Simulation summary

[PBE0-D3(BJ)/SMD//B3LYP-D4] the aqueous reaction HOOCCOOH + Al(OH)2(NHAl(OH)2(H2O))(H2O) → Al(OH)2(OC(O)(C(O)(OH)))(H2O) + Al(OH)2(NH2)(H2O), undissociated molecules at 1 mol/L in pure water, no explicit solvent (remark: checked against only a few measurements): G(products) − G(reactants) at 25 °C = -53.0 kJ mol⁻¹
[r2SCAN+rVV10 on rev-vdW-DF2 geometries] Ta(110) (clean surface), ordered monolayer of the alkyne C20H38 (R-C≡CH → RCC* + ½ H2, R = octadecyl) (remark: this kind of calculation missed its lab check): surface coverage that minimizes the energy per molecule (out of 3.72, 4.35 and 5.21) = 3.72 molecules/nm²
[r2SCAN on HSE06 geometries] HfO2 (space group Pca21), Ta on Hf's site next to Y on Hf's site, charge -1, spin 1/2, about C1 symmetry, nucleus: Ta with 7 O at 1.95 to 2.29 Å, part of the defect and with the most spin (remark: the electron may be partly the host's own): integrated spin magnetization in the atom's Voronoi volume = 0.680 electrons
[r²SCAN] 4H-silicon carbide, magnesium-for-silicon substitution next to a carbon-site vacancy, 4H polytype, charge -1, Cs symmetry, atom: the defect's Mg, with 3 C as neighbours: highest single-atom vibrational wavenumber with all other atoms frozen = 393 cm-1, Einstein wavenumber along the intermediate principal axis (all other atoms fixed) = 364 cm-1, Einstein wavenumber along the softest principal axis (all other atoms fixed) = 269 cm-1
[rev-vdW-DF2] TS geometry for migration of atomic oxygen into Ru(10-10), the most weakly bound atom of an adsorbed layer of 10.1 O atoms/nm² (7 per cell), with the others left on the surface, between its most stable site up to 2.15 Å deep and that 2.15 to 4.3 Å deep (remark: the saddle leads to a state with another adatom moved): vertical position of O above the clean surface's outermost atoms = -2.10 angstrom, closest oxygen–ruthenium contact distance = 1.84 angstrom, nearest-neighbor O–O distance between this atom and the rest of the layer = 3.48 angstrom, partial charge on O from Bader analysis = -0.91 e
[BEEF-vdW on rev-vdW-DF2 geometries] Cu(100) (clean surface), ordered monolayer of the sulfonic acid C4H10O3S (R-SO3H → RSO3* + ½ H2, R = butyl), 3.94 molecules per nm², 1 per cell (remark: not checked against measurements): energy change per molecule on reaction of the gas with the uncoated surface (negative if energy is released) = -1.28 eV, work function of the unfunctionalized surface = 4.73 eV
[r2SCAN + harmonic transition-state theory] SiO2 on strained Si0.75Ge0.25(110), lattice-matched in-plane to Si, Si dangling bond (backed by three Si, a centre of the Pb family) near the interface, 0.9 Å into the Si0.75Ge0.25 from interface 1, total charge -1, reaction: Si-H + H in a bond of the channel → bare Si + H2 (remark: one path at one site in one model; the bonds that change differ from those named; only H's modes are counted; no tunnelling; the same calculation in HSE06 missed its lab check): hydrogen/deuterium rate ratio of the forward reaction at 125 °C = 3.2, hydrogen/deuterium rate ratio of the forward reaction at 400 °C = 2.1, factor by which the reverse reaction is faster with hydrogen than with deuterium at 125 °C = 3.6, factor by which the reverse reaction is faster with hydrogen than with deuterium at 400 °C = 2.6
[RPBE] diffusion of the N vacancy along the Σ17 (410)[001] symmetric tilt grain boundary in rock-salt TiN (remark: not checked against measurements): migration energy barrier in the [001] direction = 1.76 eV, migration energy barrier in the [1-40] direction = 2.47 eV, excess migration barrier over bulk for the easiest direction = -1.57 eV, migration barrier in the easiest direction minus the bulk's, plus the segregation energy = -1.31 eV
[HSE06 on r2SCAN geometries] amorphous 10:1:1 indium-gallium-zinc oxide, O atom (bonded to 4 In; 3.42 Å from the defect) at interstitial H (charge -1; as H on metal; nearest metals In at 1.9 Å, In at 2.0 Å, Zn at 2.5 Å, In at 3.0 Å and In at 3.6 Å) (remark: such values missed their lab check; a learned potential made the glass; usually not the lowest form at this charge; the sign means little, as η is near 1): ¹⁷O NMR quadrupolar coupling parameter C_Q = 2.77 MHz
[r²SCAN] amorphous 1:3:2 indium-gallium-zinc oxide, Ga atom (bonded to 4 O; 3.96 Å from the defect) at an O vacancy (charge +2; the missing O was bonded to 1 In and 2 Ga; nearest metals Ga at 2.4 Å, In at 2.5 Å, Ga at 2.5 Å, Zn at 2.9 Å and Zn at 3.3 Å) (remark: not checked against measurements; a learned potential made the glass; without the cell's charged background, about 0.2 eV higher per unit of positive charge; with the core hole its sign may differ): initial-state Ga 1s binding energy relative to the average for gallium in the defect-free film = -0.22 eV, Ga 1s binding energy shift in the initial-state approximation, relative to the same atom without the defect = -0.27 eV
[r2SCAN molecular dynamics] rearranged form of amorphous Si3N4 with NH2 and NH, one impact of a neutral 35 eV Ar atom, incident along the normal, on a line that passes 1.12 Å from N 4.2 Å below the top and 0.41 Å from Si 5.2 Å below the top, slab at 0 K, depths below the host's highest atom, negative above it (remark: one trajectory, not a mean; a learned potential made the glass): potential energy change at 31.5 fs = 6.83 eV, potential energy change at 37.6 fs = 11.19 eV, potential energy change at 43.1 fs = 14.51 eV, potential energy change at 71.3 fs = 19.71 eV, potential energy change at 126.8 fs = 15.03 eV, potential energy change at 190.9 fs = 12.17 eV
[RPBE//rev-vdW-DF2] reaction SiH3N(CH3)2* → N(CH3)2* + SiH3* on Si-terminated IrSi(011) (axes b < a < c) precovered with 7.6 Si per nm², 1.57 nm² cell (remark: the clean surface's value is doubtful): E_TS(covered) − E_TS(clean), both relative to the gas phase = 0.54 eV
[PBE0-D3(BJ)//ωB97X-D3(BJ)] vapor-phase conversion of NbHF4 and BH3 into NbH2F3 and BH2F by exchange of ligands (remark: not checked against measurements): H(products) − H(reactants) at 298 K = 21.8 kJ mol⁻¹
[HSE06] monoclinic zirconium oxide (space group P21/c), vanadium-for-zirconium substitution, charge 0, spin 1/2, about C1 symmetry, nucleus: O with 1 V at 1.87 Å and 2 Zr at 2.09 to 2.18 Å, 1.87 Å from the atom with the most spin: a_iso(¹⁷O) = 4.30 MHz, ¹⁷O anisotropic hfi parameter (A∥ − a)/2 = -6.36 MHz, ¹⁷O NQCC = -2.43 MHz, quadrupolar asymmetry parameter η_Q = 0.44, integrated spin magnetization in the atom's Voronoi volume = 0.014 electrons, PAW-sphere s spin population of the atom = -0.001 electrons
[G0W0@ωB97X-D3(BJ)//ωB97X-D3(BJ)] gaseous Ir(OMe)3, name: trimethoxoiridium (remark: not checked against measurements): ionisation energy of occupied level 13, counted from the highest, degenerate levels grouped = 30.7 eV
[RPBE//rev-vdW-DF2] the reaction MoHCp(CO)3* + O* → MoHCp(CO)2* + CO2* on Mo(110) precovered with 11.4 O per nm², 1.75 nm² cell (remark: the layer has a lower arrangement that the search missed; the barrier may be far too high, as the path may not begin at the reactant's lowest pose; the layer rearranges into a higher form than its reference, and a lower one may exist; the clean surface's cell may differ in width; the clean surface's value is doubtful): E_TS(covered) − E_TS(clean), both relative to the gas phase = 4.42 eV
[LAK ΔSCF on r2SCAN geometries] In-Zn-O in the amorphous phase (In:Zn at. ratio 5:1), In atom (neighbours O at 2.05, 2.08, 2.10, 2.12 and 2.17 Å; nearest metal Zn at 3.13 Å; 2.7 Å from the defect) at an O vacancy (charge +2; the missing O was bonded to 4 In; nearest metals In at 2.3 Å, In at 2.7 Å, In at 2.7 Å, In at 2.8 Å and In at 3.4 Å) (remark: not checked against measurements; a learned potential made the glass; without the cell's charged background, about 0.2 eV higher per unit of positive charge): XPS chemical shift ΔE_b of the In 3d level relative to its mean in the defect-free film = -0.11 eV
[B3LYP-D4/C-PCM] first transition state in the aqueous oxidation of the Si-H bond of Si(SiH3)F2-H (a cluster model of silicon) by H2SO5, 3 further explicit waters, etchant at 1 mol/L, its parts already together, multistep oxidation; at this point: Si-O forms and H transfer: length of the Si–H bond to the leaving group = 1.482 angstrom, magnitude of the imaginary wavenumber = 236 cm-1, Si-O distance (forming bond) = 1.967 angstrom, attack angle relative to the bond to the leaving group = 78 degrees
[DD-PBE0 on HSE06 geometries] B1 magnesia, zinc-for-magnesium substitution, charge +1, spin 1/2, about D2h symmetry, nucleus: Mg with 6 O at 2.06 to 2.23 Å, 2.23 Å from the atom with the most spin, mean of 2 alike (remark: the isotropic part lacks core polarization): ²⁵Mg Fermi contact term a_iso = 1.68 MHz, ²⁵Mg axial hyperfine parameter b (A∥ = a + 2b) = -0.29 MHz
[PBEsol ΔSCF on HSE06 geometries] SiO2/4H-SiC structure (polar faces) after nitridation, Si atom (bonded to 1 H at 1.46 Å, 2 O at 1.61 to 1.66 Å and 1 N at 1.73 Å; bonded to the added H; 1.8 Å into the amorphous SiO2 from the interface at the Si face (0001) of 4H-SiC) at an O vacancy with added 2 H (charge +2; 1.3 Å into the amorphous SiO2 from the interface at the Si face (0001) of 4H-SiC) in a stack (remark: atoms' shifts narrowly missed their lab check; one small model of the interface; the frozen core made Si's shifts 12% too large in test molecules; includes this model's interface dipole): ΔE_B(Si 2p) relative to the mean E_B inside the 4H-SiC without the defect = 1.73 eV, initial-state (IS) core-level shift ΔE_IS of Si 2p, with the mean binding energy inside defect-free 4H-SiC taken as zero = 0.79 eV, screening contribution to the Si 2p binding-energy shift, referenced to the average peak position inside the 4H-SiC without the defect = 0.94 eV
[r²SCAN] wurtzite GaN (space group P63mc), Sc on Ga's site next to a vacancy of N, charge +1 (remark: the vacancy's electrons may be shared out unevenly): average partial charge from Bader analysis of 3 gallium atoms 2.4 Å away from the defect center = 1.16 e, net Bader charge of one nitrogen atom located 2.5 Å from the centre of the defect = -1.66 e, average partial charge from Bader analysis of 2 nitrogen atoms 2.6 Å away from the defect center = -1.65 e, net Bader charge of one nitrogen atom located 2.9 Å from the centre of the defect = -1.60 e, average partial charge from Bader analysis of 4 nitrogen atoms 3.3 Å away from the defect center = -1.59 e, average partial charge from Bader analysis of 2 gallium atoms 3.4 Å away from the defect center = 1.61 e
[r2SCAN+rVV10] 6-layer WS2 stack with AbA CaC AbA BcB AbA BcB stacking, sites lettered from the bottom, anions in capitals (remark: not checked against measurements): wavefunction weight on layer 6 from the bottom at the valence band edge E_v = 5 %, conduction band minimum at 0.53 of the way along Γ–K relative to the top vacuum level = -4.126 eV, layer 1 contribution to the CBM (layers counted from the bottom) = 11 %, layer 2 contribution to the CBM (layers counted from the bottom) = 35 %, layer 3 contribution to the CBM (layers counted from the bottom) = 28 %, layer 4 contribution to the CBM (layers counted from the bottom) = 14 %
[B3LYP-D4/C-PCM] the first intermediate in the aqueous cleavage of the Mo-O bond of MoO2(OH)-OMoO2OH (a cluster model of MoO3) by HF, 6 further explicit waters, etchant at 1 mol/L, a path on which the metal first binds the new group; at this point: with the bond whole and a new group other than water on the metal: length of the Mo–O bond to the leaving group = 1.863 angstrom, new Mo–F bond length = 1.942 angstrom, angle subtended at the central atom by the added group and the leaving group = 150 degrees
[PBE0-D3(BJ)/SMD//B3LYP-D4] the aqueous cleavage of the Ga-N bond of GaF2(H2O)-NHGa(OH)2(H2O) (a cluster model of GaN) by HCl, 3 further explicit waters, etchant at 1 mol/L, its parts already together, a path on which the metal first binds the new group (remark: this method missed its lab check; the metal has fewer neighbors than in many solids, so may react far more easily than its film; the metal may hold too few waters; ωB97M-V's barriers on metals are below measured ones; forms with a further bridge, which can be much lower, were left out): Gibbs free energy barrier at 25 °C (largest rise from the reactants or any preceding minimum) = 73.1 kJ mol⁻¹, log10 of the reaction rate per bond in 1/s from the Eyring equation at 25 °C with the preassociated etchant complex at 1 M = 0.0
[binary-encounter-Bethe (BEB) theory on G0W0 levels//ωB97X-D3(BJ)] gaseous ZnF(acac), name: (acetylacetonato)fluorozinc (remark: not checked against measurements): k_iz (Maxwellian, T_e = 2 eV) = 2.8e-16 m³/s, k_iz (Maxwellian, T_e = 3 eV) = 2.5e-15 m³/s, k_iz (Maxwellian, T_e = 5 eV) = 1.8e-14 m³/s, k_iz (Maxwellian, T_e = 10 eV) = 1e-13 m³/s
[HSE06 + transition-state theory with r2SCAN prefactors] interstitial H in amorphous In-Sn oxide (In:Sn = 5:1), mean over sites (remark: a learned potential made the glass; not checked against measurements): log10(k/s⁻¹) for the lowest-barrier proton transfer between O atoms at 100 °C, q = +1 = 5.5, log10(k/s⁻¹) for the lowest-barrier proton transfer between O atoms at 250 °C, q = +1 = 7.6, log10(k/s⁻¹) for the lowest-barrier proton transfer between O atoms at 400 °C, q = +1 = 8.7
[PBEsol ΔSCF on r2SCAN+rVV10 geometries] clean RuAl(110), C atom (bonded to 3 H and Si; one of 3 alike) of intact adsorbed SiMe3(OMe), coverage 1.00 per nm² (remark: not checked against measurements; at best metastable, as a reacted form is lower; the hole is probably overscreened in this small cell; a charge-transfer final state, so the main line may lie higher): core-level C 1s binding-energy shift (relative to C bonded to 3 H and Si in gaseous SiMe3(OMe), after adding the adsorbate-free surface's work function) = 0.15 eV
[HSE06] near-interface V_Al, SiO2 on the polar faces of Al0.25Ga0.75N, 1.4 Å into the Al0.25Ga0.75N from interface 2, the N face, (000-1), of Al0.25Ga0.75N against SiO2, at a site bonded to 4 N (remark: one site in one model; the defect moves or rebonds away from this site): net spin moment, q = +1 = 2 Bohr magnetons, minimum nitrogen–nitrogen separation across the vacancy in the +1 charge state = 1.28 angstrom, largest local magnetic moment by Hirshfeld analysis, on N, charge state +1 = 0.96 Bohr magnetons
[LC-ωPBE-D3(BJ)/SMD//B3LYP-D4] aqueous oxidation of the Ge-H bond of GeH2(SiH3)-H (a SiGe cluster model) by H2O2 with F⁻, 3 further explicit waters, etchant at 1 mol/L, its parts already together, one-step oxidation (remark: this method missed its lab check; B3LYP-D4 and ωB97M-V disagree, so the saddle may be misplaced; ωB97M-V's barriers for Ge and SiGe are far above those from measured etch rates): Gibbs free energy barrier at 25 °C (largest rise from the reactants or any preceding minimum) = 189.6 kJ mol⁻¹, log10 of the reaction rate per bond in 1/s from the Eyring equation at 25 °C with the preassociated etchant complex at 1 M = -20.4
[PBEsol on r2SCAN geometries] tungsten disilicide (space group I4/mmm), dissolved V, rich limits set by the pure elements or spontaneous vacancies, ignoring other compounds (remark: not checked against measurements; may not be converged with the cell's size; this route is in doubt): equilibrium activation energy for diffusion by the interstitial mechanism, relative to its most stable site (W-rich limit) = 7.89 eV, equilibrium activation energy for diffusion by the interstitial mechanism, relative to its most stable site (Si-rich limit) = 9.22 eV
[TASK on r2SCAN+rVV10 geometries] (0001)-oriented wurtzite Al0.67Sc0.33N between shorted (110)-oriented molybdenum electrodes, 8 cation planes thick, ordered alloy with zigzag chains of the rarer cation, bcc Mo strained to fit the film, abrupt single-domain model, with Ru in place of the metal of the electrode's first plane at its top interface (remark: not checked against measurements; an electrode reconstructed): average electron barrier of the two contacts, poled up minus poled down = -0.33 eV
[ωB97M-V//ωB97X-D3(BJ)] gas-phase dissociative ionization e⁻ + BMe2(Me-amd) → BMe(Me-amd) + CH3⁺ + 2 e⁻, Me-amd: N,N'-dimethylacetamidinato (remark: not checked against measurements): thermochemical threshold E_th(0 K) = 13.18 eV